First-principles data

| compound | functional | remark | result |
|---|---|---|---|
| P4/nmm HfSiS(001) on Cmcm NbB(010) | r²SCAN+rVV10 | - | work of separation 2.49 J/m²; shortest distance across 2.36 Å; contact potential 0.66 eV |
| P63/mmc Be(10-10) on P-62m Pd2Ge(11-21) | r²SCAN+rVV10 | - | work of separation 2.96 J/m²; shortest distance across 2.21 Å; contact potential -0.34 eV |
| Pbcn MgTe2O5(110) on P63/mmc InGaO3(0001) | r²SCAN+rVV10 | - | work of separation 1.58 J/m²; shortest distance across 1.90 Å; interface dipole 0.04 eV |
| film of cubic Mo3Ga(100) on orthorhombic Ca3VN3(100) | r²SCAN+rVV10 | this method failed a lab check: work of separation | work of separation 1.84 J/m² |
| film of cubic Mo3Ga(111) on monoclinic Ir4Si5(001) | r²SCAN+rVV10 | - | work of separation 4.67 J/m²; shortest distance across 2.55 Å; contact potential -0.29 eV |
| film of hexagonal LaZn5(10-10) on cubic AlAs(110) | r²SCAN+rVV10 | this method failed a lab check: work of separation | work of separation 1.84 J/m² |
| F-43m GaN(100) on P212121 BeO2H2(001) | r²SCAN+rVV10 | - | work of separation 4.23 J/m²; shortest distance across 1.03 Å; interface dipole 4.35 eV |
| film of orthorhombic Ti2Se(010) on orthorhombic SrY2O4(100) | r²SCAN+rVV10 | this method failed a lab check: work of separation | work of separation 1.61 J/m² |
| Cd(0001)/Hf-terminated HfB2(0001) (aluminium diboride structure) interface | r²SCAN+rVV10 | - | work of separation 2.68 J/m²; work of adhesion (at most twice the metal's surface energy) 0.92 J/m²; contact angle 0 degrees; spacing 2.53 Å |
| film of cubic InP(110) on tetragonal Cu2HgSiTe4(001) | r²SCAN+rVV10 | - | work of separation 0.55 J/m²; shortest distance across 2.20 Å; interface dipole 0.04 eV |
| Fm-3m YH2(110) on Pm-3m Cu3Au(110) | r²SCAN+rVV10 | - | work of separation 2.56 J/m²; shortest distance across 1.71 Å; contact potential -2.69 eV |
| film of hexagonal Nb3Te4(10-10) on cubic CdF2(110) | r²SCAN+rVV10 | this method failed a lab check: work of separation | work of separation 1.20 J/m² |
| film of cubic GaP(100) on tetragonal BaSe3(001) | r²SCAN+rVV10 | - | work of separation 1.92 J/m²; shortest distance across 2.20 Å; interface dipole 0.47 eV |
| I4/m Nb5Se4(100) on Imma Ca3GeO(121) | r²SCAN+rVV10 | this method failed a lab check: work of separation | work of separation 0.54 J/m² |
| I41/amd Sn(100) on R-3m YOF(0001) | r²SCAN+rVV10 | this method failed a lab check: work of separation | work of separation 0.32 J/m² |
| film of cubic YIr2(100) on orthorhombic Y3TaO7(010) | r²SCAN+rVV10 | this method failed a lab check: work of separation | work of separation 2.19 J/m² |
| CuAu(101)/WSi2(001) (molybdenum disilicide structure) interface | r²SCAN+rVV10 | - | work of separation 2.65 J/m²; work of adhesion (at most twice the metal's surface energy) 2.65 J/m²; contact angle 28 degrees; spacing 1.95 Å |
| film of rhombohedral InSe(0001) on trigonal Mg4Nb2O9(0001) | r²SCAN+rVV10 | - | work of separation 0.39 J/m²; shortest distance across 2.83 Å; interface dipole 0.30 eV |
| Au(001)/Bi2O3(010) (bismite structure) interface | r²SCAN+rVV10 | this method failed a lab check: a work of adhesion's change between two substrates | work of separation 0.68 J/m²; work of adhesion (at most twice the metal's surface energy) 0.68 J/m²; contact angle 121 degrees |
| film of cubic CaTe(100) on tetragonal Ba3In2O6(001) | r²SCAN+rVV10 | - | work of separation 0.68 J/m²; shortest distance across 2.39 Å; interface dipole 1.78 eV |
| Au(111) on PbO(001) (litharge structure) | r²SCAN+rVV10 | this method failed a lab check: a work of adhesion's change between two substrates | work of separation 0.66 J/m²; work of adhesion (at most twice the metal's surface energy) 0.66 J/m²; contact angle 117 degrees |
| film of rhombohedral LaAlO3(10-14) on trigonal Si3N4(10-10) | r²SCAN+rVV10 | - | work of separation 3.74 J/m²; shortest distance across 1.66 Å; interface dipole -3.01 eV |
| film of cubic Ar(110) on cubic InP(110) | r²SCAN+rVV10 | - | work of separation 0.11 J/m²; shortest distance across 3.54 Å; interface dipole -0.29 eV |
| film of orthorhombic SrBi2Ta2O9(100) on hexagonal CuAlO2(10-10) | r²SCAN+rVV10 | - | work of separation 0.67 J/m²; shortest distance across 1.87 Å; interface dipole 0.61 eV |
| Cu(001)/HfSiO4(100) (zircon structure) interface | r²SCAN+rVV10 | this method failed a lab check: a work of adhesion's change between two substrates | work of separation 0.94 J/m²; work of adhesion (at most twice the metal's surface energy) 0.94 J/m²; contact angle 122 degrees |
| film of monoclinic YNbO4(010) on trigonal La2O3(0001) | r²SCAN+rVV10 | - | work of separation 1.18 J/m²; shortest distance across 2.24 Å; interface dipole 0.67 eV |
| P4/mmm TiAlN2(001) [rock salt (100)] on Fm-3m ThGe(100) | r²SCAN+rVV10 | - | work of separation 1.85 J/m²; shortest distance across 2.54 Å; contact potential -2.08 eV |
| film of cubic PaAs(100) on hexagonal WC(10-10) | r²SCAN+rVV10 | - | work of separation 3.29 J/m²; shortest distance across 2.62 Å; contact potential -2.18 eV |
| film of cubic LiZn(111) on tetragonal WO3(001) | r²SCAN+rVV10 | this method failed a lab check: work of separation | work of separation 1.74 J/m² |
| P-6m2 MoC(10-10) on Fmmm Cs2P3(100) | r²SCAN+rVV10 | this method failed a lab check: work of separation | work of separation 1.20 J/m² |
| Cd(0001)/W2B(101) (CuAl2 structure) interface | r²SCAN+rVV10 | - | work of separation 2.49 J/m²; work of adhesion (at most twice the metal's surface energy) 0.92 J/m²; contact angle 0 degrees; spacing 2.10 Å |
| film of cubic Gd2O3(110) on cubic ZnTe(110) | r²SCAN+rVV10 | - | work of separation 0.54 J/m²; shortest distance across 1.89 Å; interface dipole -1.14 eV |